{"compound": "Sn2Pb2P2BrCl", "space_group": "P2/m", "method": "PBE0", "remark": "doubtful: it includes the strain energy of another functional's geometry", "enthalpy of mixing ΔH_mix from the P2/m end members SnPbPBr and SnPbPCl [meV/atom]": -2.118}